First-principles data

Task: estimate the HSE06 hybrid DFT result for interstitial germanium (Ge(i)) diffusion in cubic diamond (carbon) (path: the lowest for long-range travel, charge +2).
Answer: migration energy 5.03 eV

Q: What does r2SCAN meta-GGA give for nitrogen-vacancy-assisted migration of nitrogen-site carbon in rocksalt zirconium mononitride (path: the lowest for long-range travel) (remark: not checked against measurements)?
A: The migration energy is 4.74 eV.